DFT results

Formula	Space group	System	measured	Theory	Remark	Result
alpha-FeP4	-	(001) slab, P-terminated, with 2 P and P beneath, from the bulk band edges	-	hybrid DFT (HSE06)	-	VBM depth below vacuum 5.76 eV
Bi2S3	R-3m	(0001) surface, ending in S over Bi	-	r2SCAN+rVV10	-	change in distance of the outermost S atoms from the slab midplane on relaxation 0.00 angstrom
anatase TiO2	-	(H_i + N_O) complex	-	hybrid DFT (HSE06)	N_O–H_i(+6) may not be converged	(+6/0) thermodynamic transition level above the valence band edge 2.00 eV; (+6/0) thermodynamic transition level below the conduction band edge 1.65 eV
triclinic Y4Hf3O12	P-1	Y_Hf center, Wyckoff site 2i, x = 0.11, y = 0.14, z = 0.91	-	hybrid DFT (HSE06)	-	(+1/−1) thermodynamic transition level above the valence band edge 0.93 eV; (+1/−1) thermodynamic transition level below the conduction band edge 5.19 eV
WSeS	P-6m2	S on W's site, site 1d at 1/3 2/3 0.5	-	r2SCAN+rVV10 with HSE06 band edges	further charges may be stable	ZPL position for hole capture by a center of charge -1 0.99 eV; relaxation energy for hole capture in charge state -1 0.03 eV; emission peak energy for radiative hole capture in charge state -1 0.96 eV; photoluminescence linewidth at 300 K for recombination of a valence-band hole with the defect in charge state -1 0.09 eV
tetragonal Ca3BN3	P4/mmm	Nd_Ca center, under growth conditions most conducive to the defect, on the 1a site at (0, 0, 0)	-	r2SCAN with HSE06 band edges	further charges may be stable	defect formation energy at the valence band maximum (q = +1) -1.05 eV
Na2Ga2GeO6	C2/m	Na on Ga's site	-	r2SCAN with HSE06 band edges	further charges may be stable	(−1/−2) thermodynamic transition level above the valence band edge 2.39 eV; (−1/−2) thermodynamic transition level below the conduction band edge 2.76 eV
ε-Ag2V4O11	C2/m	C_O center, Wyckoff site 4i, x = 0.32, y = 0, z = 0.36	-	r2SCAN with HSE06 band edges	further charges may be stable	ZPL position for hole capture by a center of charge +3 1.09 eV; relaxation energy for hole capture in charge state +3 0.77 eV; average phonon energy ⟨ħω⟩ for hole trapping at a defect of charge +3 77 meV; classical barrier ΔEb for non-radiative hole capture in the +3 charge state 0.03 eV
Ti3Ru4Zn	R-3m	(01-12) surface, ending in half a plane of Ti over 2 Ru	-	DFT (r2SCAN)	-	change in distance of the outermost Ti atoms from the slab midplane on relaxation -0.29 angstrom
cubic ordered GaAs0.25P0.75	P-43m	V_P center	-	r2SCAN with HSE06 band edges	-	emission linewidth at 300 K for electron capture by the +1 charge state 0.34 eV
Y5Si3	P63/mcm	(10-10) surface, ending in Y over Y and Si	Y5Si3 (P63/mcm): work function 3.5 eV	DFT (r2SCAN)	-	work function 2.90 eV
cubic Sc6Rh7Al16	Fm-3m	(110) slab, terminated by 2 Al, with 2 Sc beneath	-	DFT (r2SCAN)	-	work function 4.03 eV